Computed values

Ru2CoCu2Al5 (P4mm), neutral Al-on-Ru antisite (next to 8 Al, 1 Co and 5 Ru), 40-atom cell, from the pure elements by mBEEF (remark: doubtful: it includes the strain energy of another functional's geometry) => formation energy 0.57 eV
Ga6NP2As3 (C2, No. 5), neutral As vacancy defect (site 3 of 3), 36-atom cell, chemical potentials of the pure elements by hybrid DFT (HSE06) (remark: doubtful: it includes the strain energy of another functional's geometry) => formation energy 3.15 eV
Hf4ZnInN2 (hafnium zinc indium nitride) (P-6m2, No. 187), neutral Hf vacancy defect (site 2 of 2), 32-atom cell, chemical potentials of the pure elements by DFT (PBEsol) => formation energy 3.53 eV
Ga3Se4 (gallium selenide) (P-43m, No. 215), neutral Se vacancy defect, 28-atom cell, Se-rich growth conditions by hybrid DFT (HSE06) (remark: doubtful: it includes the strain energy of another functional's geometry) => formation energy -1.49 eV
ordered Cd0.125Zn0.875Se0.125Te0.875 (Pm, No. 6), neutral Zn interstitial, 32-atom cell, chemical potentials of the pure elements by r²SCAN+SOC (remark: doubtful: it includes the strain energy of another functional's geometry) => formation energy 2.13 eV
Pt7Sb (platinum antimonide) (Fm-3m, No. 225), neutral Pt vacancy defect (next to 12 Pt), 32-atom cell, Pt-rich growth conditions by PET-OMAD-S (machine-learned potential) => formation energy 1.16 eV
Ti6PtNiSi8 (titanium platinum nickel silicide) (Pm, No. 6), neutral Pt-on-Si antisite (site 4 of 8), 32-atom cell, chemical potentials of the pure elements by DFT (r2SCAN) => formation energy -0.74 eV
Hf3Se4Te2 (C2/m), neutral Se interstitial, 27-atom cell, from the pure elements by r²SCAN+D3(BJ) => formation energy 1.52 eV
ordered Hg0.375Zn0.625S0.125Se0.875 (Pm, No. 6), neutral interstitial Li, 32-atom cell, chemical potentials of the pure elements by DFT (PBEsol) => formation energy -0.38 eV
Y6ZrO12 (yttrium zirconium oxide) (R-3, No. 148), neutral O vacancy defect (next to 3 Y and 1 Zr), 38-atom cell, chemical potentials of the pure elements by MACE-MPA-0 (machine-learned potential) => formation energy -0.98 eV
PtPd2Cu9 intermetallic (P4/mmm, No. 123), neutral Cu vacancy defect (site 4 of 4), 48-atom cell, chemical potentials of the pure elements by BEEF-vdW (remark: doubtful: it includes the strain energy of another functional's geometry) => formation energy 0.96 eV
KCuTe (potassium copper telluride) (P-6m2, No. 187), neutral K vacancy defect, 24-atom cell, chemical potentials of the pure elements by hybrid DFT (HSE06) (remark: doubtful: it includes the strain energy of another functional's geometry) => formation energy 2.29 eV
GaAl3As4 (P3m1), neutral As vacancy (site 4 of 8), 64-atom cell, from the pure elements by PET-OMat-S (machine-learned potential) => formation energy 3.51 eV
Mg2Rh2Si (magnesium rhodium silicide) (P4/mbm, No. 127), neutral Rh vacancy defect, 40-atom cell, chemical potentials of the pure elements by PET-OMat-S (machine-learned potential) => formation energy 2.19 eV
Ga2In5As3Sb4 (Cm, No. 8), neutral Ga vacancy defect (next to 3 As and 1 Sb), 42-atom cell, chemical potentials of the pure elements by MACE-MPA-0 (machine-learned potential) => formation energy 1.49 eV
Ag2Cu2Al intermetallic (P3m1, No. 156), neutral Ag vacancy defect (next to 6 Ag and 6 Cu), 40-atom cell, chemical potentials of the pure elements by optB88-vdW (remark: doubtful: it includes the strain energy of another functional's geometry) => formation energy 0.65 eV
Ba5Sr2Au2 intermetallic (P-3m1, No. 164), neutral interstitial O, 36-atom cell, chemical potentials of the pure elements by DFT (PBEsol) => formation energy -5.27 eV
Cs2LiMnH6 (cesium lithium manganese hydride) (P-3, No. 147), neutral H interstitial, 30-atom cell, chemical potentials of the pure elements by DFT (PBEsol) => formation energy -0.19 eV
ordered In0.875Ga0.125P0.75Sb0.25 (Cm, No. 8), neutral In vacancy defect (site 2 of 5), 32-atom cell, chemical potentials of the pure elements by r²SCAN+SOC (remark: doubtful: it includes the strain energy of another functional's geometry) => formation energy 3.17 eV
PdAg2F6 (P-31m), neutral Pd-on-Ag antisite, 27-atom cell, from the pure elements by DFT-LDA (remark: doubtful: it includes the strain energy of another functional's geometry) => formation energy 1.25 eV
TaCoSi (tantalum cobalt silicide) (Pnma, No. 62), neutral Co vacancy defect, 24-atom cell, chemical potentials of the pure elements by MACE-MPA-0 (machine-learned potential) => formation energy 2.03 eV
Cd6ZnS7 (cadmium zinc sulfide) (I-4m2, No. 119), neutral Zn-on-Cd antisite (site 1 of 3), 28-atom cell, chemical potentials of the pure elements by optB88-vdW => formation energy -0.39 eV
ordered W0.5Mo0.5STe (Pm, No. 6), neutral W-on-Mo antisite (site 1 of 2), 24-atom cell, chemical potentials of the pure elements by rVV10 => formation energy 0.45 eV
CuRhSiS4 (Imma), neutral Si interstitial, 56-atom cell, from the pure elements by hybrid DFT (HSE06) (remark: doubtful: it includes the strain energy of another functional's geometry) => formation energy 3.19 eV